Computed values

At the HSE06 with spin-orbit coupling where it matters, over all directions level, ZnGeO3 [P3112] shows an electron effective mass of 0.29 m_e.

According to r2SCAN, without spin-orbit coupling, over all directions, tetragonal Be2Si2C3 [I-4m2] has an electron effective mass of 0.32 m_e.

According to DFT (r2SCAN), orthorhombic LiSi2N3 [Cmc21] has an electron effective mass of 0.77 m_e.

At the HSE06 with spin-orbit coupling where it matters, over all directions level, trigonal Al2Ge3O9 [P321] (carriers: electrons) shows an electron effective mass of 0.49 m_e.

According to r2SCAN, without spin-orbit coupling, over all directions, monoclinic BaPr2Lu2O7 [P21] has an electron effective mass of 3.39 m_e.

According to r2SCAN+rVV10, monoclinic Cd3Te2Se [Cc] has an electron effective mass of 0.10 m_e.

At the r2SCAN+rVV10 level, orthorhombic ordered In0.5GaAl0.5O3 [Pna21] shows an electron effective mass of 0.29 m_e.

At the r2SCAN, without spin-orbit coupling, over all directions level, orthorhombic ordered Ge0.6875Si0.3125O2 [Cmmm] shows an electron effective mass of 0.50 m_e.

At the r2SCAN+rVV10 level, monoclinic BiGaF8 [C2/m] shows an electron effective mass of 1.15 m_e.

At the r2SCAN+rVV10 level, rhombohedral Ca3MoO6 [R-3] shows an electron effective mass of 2.40 m_e.

According to r2SCAN, over all directions, cubic K2Pb2O3 [I213] has an electron effective mass of 0.48 m_e.

According to r2SCAN+rVV10, zircon-type holmium vanadate has an electron effective mass of 1.21 m_e.